In$_2$Al$_2$BAs$_5$(11$\bar{2}$0) surface (space group R3m), 6.0 Å film; r2SCAN+D3(BJ)-ATM (remark: doubtful: it includes the strain energy of another functional's geometry); surface energy: 0.6 J/m²
Hf2Ta3Mo3C8 (space group P1), neutral Ta vacancy (site 3 of 3), 32-atom cell; DFT-r2SCAN (remark: doubtful: the cells may differ in a second way, such as a distortion that only some of them made, so their differences needn't come from the stated change); density of states within about 0.4 eV of the Fermi level: 0.247 states/eV per atom
Ti$_3$Pd$_5$ (space group P4/mmm), Na dopant on a Ti site (Na$_{\mathrm{Ti}}$) (next to 10 Pd and 4 Ti), 1 in 12; DFT-PBEsol; density of states within about 0.4 eV of the Fermi level: 0.793 states/eV per atom
Ru$_3$Ir$_2$Ni (space group P3m1); DFT-r2SCAN; lattice constant a: 2.699 Å; lattice constant c: 12.68 Å; density: 15.49 g/cm³; mean distance to the nearest neighbour: 2.599 Å; shortest distance between two atoms: 2.555 Å
Li$_2$MnBr$_5$ (space group Cm), Sn dopant on a Mn site (Sn$_{\mathrm{Mn}}$), 1 in 4; mBEEF (remark: doubtful: the moment doesn't fit the electron count, so bands are partly filled on this k-mesh); calculated widest gap near the Fermi level: 0.999 eV; calculated gap between filled and empty levels: 0.000 eV
Ga$_6$AlSb$_7$ (space group Cm), neutral Sb-on-Ga antisite (Sb$_{\mathrm{Ga}}$) (site 4 of 6), 42-atom cell, from the pure elements; DFT-HSE06 (remark: doubtful: it includes the strain energy of another functional's geometry); formation energy: 2.4 eV
P2-sodium cobalt oxide (space group P6$_3$/mmc); DFT-PBEsol (remark: doubtful); hole mass (harmonic mean over directions): 4.421 m_e
ordered Mg$_{0.25}$Cd$_{0.75}$S$_{0.25}$Te$_{0.75}$ (space group P3m1); DFT-PBEsol; hole mass (harmonic mean over directions): 0.229 m_e; shear modulus (Hill average): 13.90 GPa; Young's modulus (Hill average): 37.60 GPa; elastic constant C11: 62.46 GPa; elastic constant C12: 34.87 GPa
Hg5S2Se2Te (space group I-4m2); DFT-PBEsol; formation energy: -0.2 eV per atom
ScZrN2 (space group P4/mmm), Mo substituting for Sc, 1 in 8; PET-OMAD-S (machine-learned potential); substitution energy: 3.5 eV
Sc2Pt4SiGe (space group Amm2); PET-OMAD-S (machine-learned potential); bulk modulus: 174 GPa
mercury sulfide(101) surface (space group P4$_2$/mnm), 14.4 Å film; DFT (LDA); ionization potential: 5.9 eV [experiment: HgS (phase not stated): ionisation energy = 5.9 eV (photoelectric threshold)]
MnRh$_2$Al$_3$(101) surface (space group P4/mmm), 11.2 Å film; DFT-HSE06 (remark: doubtful: it includes the strain energy of another functional's geometry); surface energy: 2.2 J/m²
Ti$_5$Al$_2$N$_3$ (space group R$\bar{3}$m), neutral vacant Ti site (Va$_{\mathrm{Ti}}$) (site 1 of 3), 40-atom cell, from the pure elements; DFT-PBEsol; formation energy: 4.0 eV
RbMgMnCl$_6$(100) surface (space group C2), 6.5 Å film; r2SCAN+rVV10; largest spin moment on one atom: 3.663 μB
MgPtGa3 (space group I4mm); DFT-r2SCAN; formation energy: -0.4 eV per atom